cubic copper in Fm$\bar{3}$m, pair of substitutional cobalt (replacing copper) and interstitial nitrogen atoms, 108-site supercell, pair separation 1.79 Å, 4 common host neighbors, N coordinated by 5 Cu / r²SCAN (remark: the functionals find different magnetic states; a lower filling of the d orbitals may be missing) / Co magnetic moment 1.56 Bohr magnetons / N magnetic moment 0.06 Bohr magnetons